First-principles data

LaFeHf2N4 (Cmcm) was studied in r²SCAN, where its Hf-site Vzz equals 7.02 ×10²¹ V/m², its (Vxx − Vyy)/Vzz at the Hf site equals 0.65, its Hf quadrupolar coupling magnitude equals 572 MHz and its highest Hf NQR frequency equals 117 MHz.
YMg3Au2 (Pmc21) was studied in r²SCAN, where its plasma energy equals 4.14 eV, its RMS Fermi velocity equals 5.53 ×10⁵ m/s, its ρ0 × λ equals 17.1 ×10⁻¹⁶ Ω m², its lowest Drude plasma frequency equals 3.41 eV, its max. plasma freq. equals 4.84 eV and its resistivity scaling figure of merit ρλ for the best axis equals 12.6 ×10⁻¹⁶ Ω m².
monoclinic BiLa6P2Te3 (C2/m) was studied in r2SCAN+rVV10, where its band center ε_6p − EF of occupied Bi states equals -2.18 eV, its phosphorus 3p occupation number per atom equals 3.8, its band center ε_3p − EF of occupied P states equals -2.65 eV, its tellurium 5s occupation number per atom equals 1.6, its band center ε_5s − EF of occupied Te states equals -11.83 eV and its tellurium 5p occupation number per atom equals 4.4.
tetragonal SnRu5Zr4 (P4/mmm) was studied in r²SCAN, where its plasma energy equals 3.19 eV, its RMS Fermi velocity equals 6.38 ×10⁵ m/s, its ρ0 × λ equals 33.2 ×10⁻¹⁶ Ω m², its lowest Drude plasma frequency equals 1.07 eV, its max. plasma freq. equals 3.83 eV and its resistivity scaling figure of merit ρλ for the best axis equals 22.9 ×10⁻¹⁶ Ω m².
Within r2SCAN+U shifted to the HSE06 gap, LiFeGeO4 (Imma) is found to have a static refractive index n(0) of 1.94, an ε_inf of 3.76, an index of refraction at 589 nm of 1.99, a Δn(λ → ∞) of 0.047, a birefringence Δn at 589 nm of 0.063 and an Abbe value of 24.
Within r2SCAN+U+rVV10, monoclinic VBrCl3 (P21/m) is found to have a vanadium 3d occupation number per atom of 3.5, a DOS-weighted average of E − E_VBM over occupied V 3d states of -3.23 eV, a bromine 4p occupation number per atom of 5.2, a DOS-weighted average of E − E_VBM over occupied Br 4p states of -2.48 eV, a chlorine 3p occupation number per atom of 5.3 and a DOS-weighted average of E − E_VBM over occupied Cl 3p states of -3.17 eV.
monoclinic LuLi3Br6 (C2) was studied in r2SCAN+rVV10, where its energy offset between the first and second valence bands equals 0.00 eV.
Within r²SCAN, Pt2CuIn (P4/mmm) is found to have a plasma energy of 5.01 eV, an RMS Fermi velocity of 7.64 ×10⁵ m/s, a ρ0 × λ of 15.9 ×10⁻¹⁶ Ω m², a lowest Drude plasma frequency of 4.44 eV, a max. plasma freq. of 6.00 eV and a resistivity scaling figure of merit ρλ for the best axis of 11.9 ×10⁻¹⁶ Ω m².